Calculated properties

We ran r2SCAN+rVV10 with HSE06 band edges on Cmmm BiTi8O7(010)/P63mc PbI2(0001) [4H polytype] (remark: this method failed a lab check: a barrier's change between two metals on one substrate) and found that its electron barrier height is -0.609 eV and its hole barrier height is 2.81 eV. We ran r2SCAN+rVV10 with HSE06 band edges on I4/mmm In(110)/F-43m GaSb(100), fit 4 (remark: this method failed a lab check: a barrier's change between two metals on one substrate) and found that its electron barrier height is 0.604 eV and its hole barrier height is 0.0104 eV. When In on GaSb is measured, the Schottky barrier for electrons is 0.6 eV (300 K, n-type, highest reported value). We ran r2SCAN+rVV10 with HSE06 band edges on Pm-3n Nb3Pt(111)/Fm-3m CdF2(111) (remark: this method failed a lab check: a barrier's change between two metals on one substrate) and found that its electron barrier height is 0.620 eV and its hole barrier height is 4.60 eV. We ran r2SCAN+rVV10 with HSE06 band edges on I4/mmm In(101) on P-3m1 AgScSe2(10-10) (remark: this method failed a lab check: a barrier's change between two metals on one substrate) and found that its electron barrier height is 0.614 eV and its hole barrier height is 0.737 eV. We ran r2SCAN+rVV10 with HSE06 band edges on Pm-3m NbRh3(110)/P63/mmc InSe(0001) (remark: this method failed a lab check: a barrier's change between two metals on one substrate) and found that its electron barrier height is 0.544 eV and its hole barrier height is 0.578 eV. When Fm-3m Cu(111)/Fm-3m Li2O(111) is calculated with r2SCAN+rVV10 with HSE06 band edges (remark: this method failed a lab check: a barrier's change between two metals on one substrate), the electron barrier height is 4.89 eV and the hole barrier height is 1.78 eV. When Fm-3m Al(100)/I4/mmm Sr2TiO4(001) is calculated with r2SCAN+rVV10 with HSE06 band edges (remark: this method failed a lab check: a barrier's change between two metals on one substrate), the electron barrier height is -0.0917 eV and the hole barrier height is 3.63 eV. We ran r2SCAN with HSE06 band edges on TiAl on BP(001) (remark: this method failed a lab check: a barrier's change between two contacts on one III–V crystal; this method failed a lab check: a barrier's change between two nitrides or other such compounds on Si or Ge) and found that its electron barrier height is 0.912 eV and its hole barrier height is 1.04 eV. When Cmcm NiB(010) on Cmc21 Si2N2O(010) is calculated with r2SCAN+rVV10 with HSE06 band edges (remark: this method failed a lab check: a barrier's change between two metals on one substrate), the electron barrier height is 4.34 eV and the hole barrier height is 2.31 eV. We ran r2SCAN+rVV10 with HSE06 band edges on Ni(111) on MgTiO3(10−14) (ilmenite structure) and found that its electron barrier height is 1.24 eV. We ran r2SCAN+rVV10 with HSE06 band edges on Pnma Ni2Si(001) on R-3m B6O(01-12) (remark: this method failed a lab check: a barrier's change between two metals on one substrate) and found that its electron barrier height is 1.18 eV and its hole barrier height is 1.62 eV. We ran r2SCAN with HSE06 band edges on Hf3Si2 on Ga2AsSb(110) (remark: this method failed a lab check: a barrier's change between two contacts on one III–V crystal; this method failed a lab check: a barrier's change between two nitrides or other such compounds on Si or Ge) and found that its electron barrier height is 0.0957 eV and its hole barrier height is 0.316 eV. When Bi on Ga2AsSb(110) is calculated with r2SCAN with HSE06 band edges (remark: this method failed a lab check: a barrier's change between two contacts on one III–V crystal; this method failed a lab check: a barrier's change between two nitrides or other such compounds on Si or Ge), the electron barrier height is 0.303 eV and the hole barrier height is 0.109 eV. When P4/mmm PdHg(101)/Pnma P2O5(100) is calculated with r2SCAN+rVV10 with HSE06 band edges (remark: this method failed a lab check: a barrier's change between two metals on one substrate), the electron barrier height is 1.20 eV and the hole barrier height is 6.40 eV. When R-3m PtCoO2(0001)/P-3m1 MgO2H2(0001), fit 2 is calculated with r2SCAN+rVV10 with HSE06 band edges (remark: this method failed a lab check: a barrier's change between two metals on one substrate), the electron barrier height is 5.57 eV and the hole barrier height is 0.972 eV. When Im-3m Ta(110)/R3m GeTe(11-20) is calculated with r2SCAN+rVV10 with HSE06 band edges (remark: this method failed a lab check: a barrier's change between two metals on one substrate), the electron barrier height is 0.703 eV.